{"compound": "Ba4N12Te", "space_group": "R-3, rhombohedral", "method": "r2SCAN meta-GGA", "states at the Fermi level per eV per atom of its element (Ba 5d)": 0.29, "states at the Fermi level per eV per atom of its element (N 2p)": 0.45, "states at the Fermi level per eV per atom of its element (Te 5s)": 0.010, "states at the Fermi level per eV per atom of its element (Te 5p)": 0.093}
{"compound": "Al2Pt9W", "space_group": "P4/mmm, tetragonal", "method": "r2SCAN meta-GGA", "states at the Fermi level [per eV per atom]": 0.49}
{"compound": "AlInAu2", "space_group": "R-3m, rhombohedral", "method": "r2SCAN meta-GGA", "nearest neighbours (Au–Al) [Å]": 2.63, "nearest neighbours (Au–In) [Å]": 2.94}
{"compound": "Ba2PaP3", "space_group": "C2/m", "method": "r2SCAN+rVV10", "mean electron mass [m_e]": 0.63}